Calculated properties

We ran transition-state theory on optB88-vdW//r2SCAN+rVV10 on the reaction HfCl4 → HfCl3* + Cl* at a full inhibitor layer of butanethiol (bound by BuSH → C4H9S* + ½ H2; 5.7 per nm²), less one molecule per cell, on (0001)-oriented Ru with a (2×2) superstructure of hcp-bound O (one O per four surface Ru atoms) (supercell area 1.76 nm², p_gas = 10 Pa) (remark: not checked against measurements; from a constrained structure, not a true saddle; the inhibitors move aside, over an unknown barrier; the product can fall back, so it assumes a further step that takes 1 s; the reference layer relaxed to a lower form; the top may be a constrained point on the way into the layer; with estimated vibrations) and found that its log10 of the net rate per site in s⁻¹ at 150 °C, ignoring competing reactions is -9.2, its log10 of the net rate per site in s⁻¹ at 250 °C, ignoring competing reactions is -10.0 and its log10 of the net rate per site in s⁻¹ at 350 °C, ignoring competing reactions is -10.5. When the reaction Si-H* + HfCl4 → Si-HfCl3* + HCl on Si(110) surface with each topmost Si atom capped by one hydrogen atom (supercell area 1.25 nm², p_gas = 10 Pa) is calculated with transition-state theory on r2SCAN+rVV10 (remark: this method missed its lab check on sticking probabilities; with estimated vibrations), the log10 of the prefactor of the reaction from the adsorbed state in s⁻¹ at 250 °C is 11.9 and the log10(k/s⁻¹) from the adsorbed state at 250 °C is -8.3. We ran rev-vdW-DF2//r2SCAN+rVV10 on MoCl5 adsorbed on a full inhibitor layer of ethanol (bound by EtOH + OH* → C2H5O* + H2O; 4.5 per nm²), less one molecule per cell, on hydroxylated m-ZrO₂(1̄11) surface (4.5 bridging OH/nm²) (lateral cell area: 1.33 nm²) (remark: not checked against measurements; includes a rearrangement of the surface) and found that its energy change on adsorption of the intact molecule (negative if bound) is -1.49 eV. We ran transition-state theory on r2SCAN+rVV10 on the reaction O-[C6H12BO2]* + HfCl4 → O-HfCl3* + [C6H12BO2]Cl at a full inhibitor layer of pinacolborane (bound by HBpin + H* → BC6H12O2* + H2; 3.3 per nm²), less one molecule per cell, on amorphous HfO₂ with 6.7×10¹⁴ OH/cm² (supercell area 1.19 nm², p_gas = 10 Pa) (remark: not checked against measurements; one patch of a glass that a learned potential made; with estimated vibrations) and found that its log10 of the net rate per site in s⁻¹ at 150 °C, ignoring competing reactions is -6.0, its log10 of the net rate per site in s⁻¹ at 250 °C, ignoring competing reactions is -4.9 and its log10 of the net rate per site in s⁻¹ at 350 °C, ignoring competing reactions is -4.2. When MoO2Cl2 adsorbed on a full inhibitor layer of acetic acid (bound by AcOH → C2H3O2* + ½ H2; 6.7 per nm²), less one molecule per cell, on bare (111) face of copper (lateral cell area: 1.48 nm²) is calculated with r2SCAN+rVV10 (remark: a small barrier may precede the bound state; the inhibitors move aside, over an unknown barrier), the shortest O–Cu distance between the molecule and the surface (O in the molecule, Cu in the surface) is 1.93 Å, the closest Mo···O contact, Mo of the molecule to O of an inhibitor is 2.06 Å, the Δz of the precursor's Mo from the undisturbed layer's top heavy atom, positive above it is -0.9 Å and the Bader charge of the adsorbate is -0.71 e. When the reaction MoCl5 → MoCl4* + Cl* at a full inhibitor layer of butanal (bound by butanal → C4H7O* + ½ H2; 5.4 per nm²) on bare (111) face of platinum (supercell area 1.67 nm², p_gas = 10 Pa) is calculated with transition-state theory on optB88-vdW//r2SCAN+rVV10 (remark: not checked against measurements; a product has no bond to the surface, and might desorb; the inhibitors move aside, over an unknown barrier; the reference layer relaxed to a lower form; with estimated vibrations), the log10 of the reverse rate constant in s⁻¹ at 400 °C is 4.7. When the reaction O-[C3H9Si]* + MoCl5 → O-MoCl4* + [C3H9Si]Cl at a full inhibitor layer of (dimethylamino)trimethylsilane (bound by SiMe3(NMe2) + H* → SiC3H9* + C2H7N; 2.7 per nm²) on amorphous MoO₃, OH coverage 4.1 nm⁻² (native MoOx model) (supercell area 1.46 nm², p_gas = 10 Pa) is calculated with transition-state theory on r2SCAN+rVV10 (remark: not checked against measurements; an unconfirmed saddle; one patch of a glass that a learned potential made; with estimated vibrations), the log10 of the net rate per site in s⁻¹ at 250 °C, ignoring competing reactions is -22.4, the log10 of the net rate per site in s⁻¹ at 400 °C, ignoring competing reactions is -17.5 and the log10 of the net rate per site in s⁻¹ at 550 °C, ignoring competing reactions is -14.3. We ran transition-state theory on r2SCAN+rVV10 on the reaction MoCl5 → MoCl4* + Cl* at a full inhibitor layer of pyridine (bound by pyridine → C5H4N* + ½ H2; 5.2 per nm²) on bare TaN(100) (cubic, distorted) (supercell area 1.54 nm², p_gas = 10 Pa) (remark: not checked against measurements; a product has no bond to the surface, and might desorb; each molecule is taken to wait as the bound ion; from a constrained structure, not a true saddle; its electronic state is in doubt; the ideal slab's distortion is peculiar to this cell; the reference layer relaxed to a lower form; with estimated vibrations) and found that its log10 of the reverse rate constant in s⁻¹ at 400 °C is 12.1.